With r²SCAN+rVV10, we obtain for CaCd$_7$Al$_4$As$_4$S$_8$ (R3m) a shear modulus of 17 GPa and a Young's modulus of 48 GPa.
With r2SCAN, we obtain for MnCo8 (I4/mmm) a shear modulus of 81 GPa and a Young's modulus of 214 GPa.
Calculations on BeB$_2$O$_4$ (Pc) with r2SCAN yield a shear modulus of 167 GPa and a Young's modulus of 396 GPa.
With r2SCAN, we obtain for YPdPt$_4$Al$_2$ (I4/mmm) a shear modulus of 76 GPa and a Young's modulus of 200 GPa.
Calculations on K$_3$Ni$_3$GeTa$_3$O$_{17}$ (P3m1) with r2SCAN yield a shear modulus of 116 GPa and a Young's modulus of 292 GPa.
With r2SCAN, we obtain for KGd$_4$H$_3$Br$_8$ (Pmm2) a shear modulus of 12 GPa and a Young's modulus of 29 GPa.
Calculations on TiNbFe$_2$ (Fm$\bar{3}$m) with PBEsol yield a shear modulus of 72 GPa and a Young's modulus of 194 GPa.
Calculations on CsSrSb (P4/nmm) with r²SCAN+rVV10 yield a shear modulus of 7 GPa and a Young's modulus of 19 GPa.
Calculations on NbVO$_5$ (P4$_2$/m) with r2SCAN yield a shear modulus of 39 GPa and a Young's modulus of 97 GPa.
Calculations on Pb2HfO4 (Pbam) with r²SCAN+rVV10 yield a shear modulus of 18 GPa and a Young's modulus of 48 GPa.
Calculations on CuZn$_2$(PO$_4$)$_2$ (I4cm) with r2SCAN yield a shear modulus of 26 GPa and a Young's modulus of 72 GPa.
Calculations on MnSi$_2$B$_2$O$_8$ (P$\bar{3}$c1) with r²SCAN+U yield a shear modulus of 43 GPa and a Young's modulus of 117 GPa.
Calculations on TiNb$_2$Fe$_2$Ru$_2$Ga (P$\bar{4}$m2) with PBEsol yield a shear modulus of 84 GPa and a Young's modulus of 225 GPa.
Calculations on Ba$_2$CrMn$_2$P$_2$O$_2$ (I$\bar{4}$m2) with r2SCAN yield a shear modulus of 53 GPa and a Young's modulus of 128 GPa.
Calculations on Ba$_8$CeSnIr$_4$O$_{24}$ (R$\bar{3}$m) with r2SCAN yield a shear modulus of 56 GPa and a Young's modulus of 143 GPa.
With r2SCAN, we obtain for Li5AsO (Pnma) a shear modulus of 33 GPa and a Young's modulus of 79 GPa.
With r2SCAN, we obtain for FeCo$_2$Al$_3$ (P4/mmm) a shear modulus of 116 GPa and a Young's modulus of 279 GPa.
Calculations on orthorhombic Sc3MnC4 (Immm) with r2SCAN yield a shear modulus of 133 GPa and a Young's modulus of 315 GPa.
Calculations on CrCoSi (Pnma) with r2SCAN yield a shear modulus of 125 GPa and a Young's modulus of 301 GPa.
With r²SCAN+rVV10, we obtain for Mn$_{11}$As$_4$Te$_5$ (Cmme) a shear modulus of 20 GPa and a Young's modulus of 50 GPa.
Calculations on TiMo$_2$N$_4$ (Pnnm) with r2SCAN yield a shear modulus of 188 GPa and a Young's modulus of 457 GPa.
With r2SCAN, we obtain for Fe$_6$PdCuAl$_8$ (P4/mmm) a shear modulus of 77 GPa and a Young's modulus of 195 GPa.
With r²SCAN+rVV10, we obtain for AgZn$_2$InSe$_4$ (Pmn2$_1$) a shear modulus of 20 GPa and a Young's modulus of 53 GPa.
Calculations on Fe$_2$Co$_3$In (P$\bar{3}$m1) with r2SCAN yield a shear modulus of 92 GPa and a Young's modulus of 236 GPa.